Relaxed structures from a DFT study of the aqueous cleavage of the Si-C bond of Si(OH)3-CF3 (a cluster model of a low-k film, as made or after a plasma) by HF2⁻; 3 further explicit waters

They can include metastable forms and fragments. Learned potentials proposed many of the starting structures.

The reactants' complex (1 C, 5 F, 10 H, 6 O and 1 Si atoms, charge -1, singlet), relaxed in B3LYP-D4 in a continuum of water:
23
pbc="F F F"
O -0.595 0.688 0.892
Si -1.069 0.487 -0.655
O -2.11 -0.738 -0.797
O 0.175 0.445 -1.693
C -2.132 2.017 -1.168
F -3.238 2.182 -0.391
F -2.583 1.952 -2.451
F -1.433 3.182 -1.075
F 2.882 -1.552 0.337
F 2.578 0.478 -0.743
O -1.285 -3.084 0.121
O 1.653 2.059 1.192
O 0.524 -1.843 1.747
H 0.218 1.249 1.079
H -1.838 -1.657 -0.498
H 1.119 0.465 -1.364
H 2.761 -0.64 -0.158
H -0.571 -2.751 0.725
H -0.825 -3.606 -0.555
H 2.149 1.534 0.517
H 2.098 1.881 2.034
H 0.134 -0.955 1.62
H 1.387 -1.791 1.283

The products' complex (1 C, 5 F, 10 H, 6 O and 1 Si atoms, charge -1, singlet), relaxed in B3LYP-D4 in a continuum of water:
23
pbc="F F F"
O 0.33 1.702 -2.119
Si -0.054 1.872 -0.556
O 0.945 1.047 0.414
O -1.625 1.561 -0.294
C -0.806 -2.08 0.652
F -0.892 -1.643 -0.619
F -0.015 -3.172 0.653
F -2.04 -2.473 1.029
F 0.17 0.219 2.578
F 0.17 3.456 -0.284
O -2.29 0.821 2.183
O 2.427 -1.034 -0.593
O 1.197 -0.664 -3.001
H 0.593 0.807 -2.474
H 0.631 0.712 1.351
H -0.414 -1.303 1.325
H 1.958 -0.266 -0.186
H 1.687 -0.922 -2.179
H -1.354 0.587 2.457
H 3.363 -0.784 -0.604
H -2.549 1.567 2.744
H 0.499 -1.33 -3.102
H -1.931 1.319 0.627

An intermediate (1 C, 5 F, 10 H, 6 O and 1 Si atoms, charge -1, singlet), relaxed in B3LYP-D4 in a continuum of water:
23
pbc="F F F"
O 1.486 -0.662 -2.592
Si 0.628 -0.623 -1.153
O 1.337 -1.067 0.286
O -1.015 -0.225 -1.144
C 0.117 -2.526 -1.463
F 1.184 -3.394 -1.494
F -0.721 -3.05 -0.507
F -0.541 -2.754 -2.649
F 1.708 0.703 2.373
F 1.058 1.067 -0.929
O -0.558 1.449 2.379
O -0.448 3.027 0.183
O -2.103 -0.562 1.409
H 1.924 0.169 -2.826
H 1.586 -0.361 0.914
H -1.211 0.724 -1.161
H 0.16 2.414 -0.285
H -1.136 0.694 2.082
H 0.707 1.027 2.397
H 0.055 3.848 0.299
H -0.588 2.103 1.63
H -1.767 -0.568 0.483
H -1.865 -1.431 1.767

An intermediate (1 C, 5 F, 10 H, 6 O and 1 Si atoms, charge -1, singlet), relaxed in B3LYP-D4 in a continuum of water:
23
pbc="F F F"
O 0.114 -1.929 0.813
Si 0.095 -1.072 -0.593
O -1.208 -0.188 -1.085
O 0.906 0.401 0.255
C -0.558 -2.657 -1.586
F -1.766 -3.135 -1.144
F -0.744 -2.437 -2.929
F 0.284 -3.742 -1.53
F -0.269 1.504 2.122
F 1.428 -1.045 -1.569
O -1.889 2.152 0.168
O 1.66 2.324 -1.425
O 0.311 -0.763 3.286
H 0.29 -1.497 1.685
H -1.393 0.697 -0.683
H 0.424 0.865 1.042
H 1.199 1.123 -0.373
H -1.322 2.01 0.972
H -1.544 2.957 -0.246
H 1.73 1.972 -2.327
H 0.964 2.999 -1.481
H 1.204 -0.691 3.656
H 0.084 0.152 2.974
